DFT results

Crystal  Space group  System  Functional  Remark  Result
orthorhombic palladium monosilicide  -  Co_Pd, 1 in 16  r2SCAN  -  density of states within about 0.4 eV of the Fermi energy 0.263 states/eV per atom
FeNb2O6  C2/m  (010) surface, 7.5 Å film  PBEsol  -  magnetic moment per atom 0.4 μ_B/atom
La2BiS  R-3m  -  PBEsol  -  Debye temperature ΘD from the average sound velocity 235.5 K
cesium potassium sodium telluride CsKNa2Te2  No. 164  (10-10) facet, 18.5 Å film  r2SCAN  -  ionisation energy 4.2 eV
La2RuPd intermetallic  No. 225  (110) facet, 5.0 Å film  r2SCAN+SOC  -  density of states within about 0.2 eV of the Fermi energy 0.629 states/eV per atom
Cd4Se7TeZn4  No. 6  In_Zn (site 4 of 4), 1 in 8  PBEsol  doubtful  net magnetic moment of the simulation cell (spin only) 0.428 Bohr magnetons; maximum spin magnetic moment on a single atom 0.074 Bohr magnetons
VZn3Ga3 intermetallic  No. 166  Zn_V^×, 28-atom cell  MS-B86bl  -  density of states within about 0.4 eV of the Fermi energy 0.308 states/eV per atom
AsGa3PSb  No. 6  Si_Ga (site 6 of 6), 1 in 12  PBEsol  -  calculated E_gap (HOMO-LUMO) 0.000 eV
Mg3La3Pt2Pd intermetallic  No. 189  (10-10) facet, 6.6 Å film  r2SCAN+SOC  -  surface energy 1.1 J m-2
strontium cadmium bismuth antimonide Sr2CdBiSb  No. 36  -  HSE06  -  calculated Eg 0.7 eV
titanium vanadium oxide TiVO4  No. 12  (001) facet, 18.5 Å film  r2SCAN  -  magnetic moment per atom 0.2 μ_B/atom
lithium titanium cobalt silicide Li3TiCo8Si4  No. 221  -  PET-OMat-S (machine-learned potential)  -  bulk modulus B 179 GPa
AsHSr  No. 11  Se_As, 1 in 16  HSE06  -  calculated widest DOS gap near the Fermi level EF 1.193 eV; calculated E_gap (HOMO-LUMO) 0.000 eV
La2MnIr3 intermetallic  No. 166  V_Mn^×, 24-atom cell  PBEsol  -  density of states within about 0.4 eV of the Fermi energy 0.691 states/eV per atom; spin polarisation of the electronic states near the Fermi level -4.69 %; net magnetic moment of the simulation cell (spin only) 8.245 Bohr magnetons; maximum spin magnetic moment on a single atom 2.813 Bohr magnetons
cesium palladium mercury bromide Cs2PdHgBr6  No. 139  Hg_Cs^×, 40-atom cell  DD-r2SCANH  -  calculated E_gap (HOMO-LUMO) 1.410 eV; net magnetic moment of the simulation cell (spin only) 1 Bohr magnetons; maximum spin magnetic moment on a single atom 0.440 Bohr magnetons
Cl6KMgSb  No. 149  -  r2SCAN  doubtful  mh* (harmonic average over directions) 8.037 m_e